Simulation summary

crystal  symmetry  case  method  remark  surface energy [J/m²]
MnFeB (110)  C2/m  -  r2SCAN meta-GGA  -  2.38
V6ZnIn (211)  P4/mmm  -  r2SCAN meta-GGA  -  2.18
Co2Be (110)  I4/mcm  -  r2SCAN meta-GGA  -  2.75
Mg3MoO6 (0001)  R3  -  r2SCAN meta-GGA  -  0.97
SrFe2ScAsO3  I4mm  (100) surface  r2SCAN meta-GGA  -  0.75
Ti3BO (101)  Pnma  -  r2SCAN meta-GGA  -  2.47
CsMn4SbS3 (010)  Cmcm  -  r2SCAN meta-GGA  -  0.13
Ca7Pm5Tl2Sn2N4  P2/m  (001) surface  r²SCAN+rVV10  -  1.12
Mn6TeO12 (11-20)  R-3  -  r2SCAN meta-GGA  -  0.70
Tl2HgSnTe4 (110)  I-42m  -  r²SCAN+rVV10  -  0.32
NbV2Ga (111)  P4_2/mmc  -  r2SCAN meta-GGA  -  2.19
Co3CuN (100)  Pm-3m  -  r2SCAN meta-GGA  -  2.02
MoReOs8 (100)  Amm2  -  r2SCAN meta-GGA  -  3.05
fluorite CdF2 (331)  Fm-3m  -  r2SCAN meta-GGA  -  0.61
Mn3IrAl (011)  P2_12_12_1  -  r2SCAN meta-GGA  -  1.90
BeW2N4 (10-14)  R3m  -  r2SCAN meta-GGA  may be polar  2.60
Mn4Rh2Cu2N  I4/mmm  (114) surface  r2SCAN meta-GGA  -  1.81
Fr2RbScF6 (111)  Fm-3m  -  r2SCAN meta-GGA  -  0.32
BaB6 (100)  Pm-3m  -  r2SCAN meta-GGA  -  2.45
antifluorite Rb2Te  Fm-3m  (331) surface  r²SCAN+rVV10  -  0.24
YCo4Si2 (310)  P4_2/mnm  -  r2SCAN meta-GGA  -  1.84
TiTaB4 (10-13)  P6/mmm  -  r2SCAN meta-GGA  -  2.88
ordered Rb0.5Li0.5NO3 (010)  Pc  -  r2SCAN meta-GGA  -  0.20
LiInAlSi2N5 (10-1)  P2_1  -  r2SCAN meta-GGA  -  1.76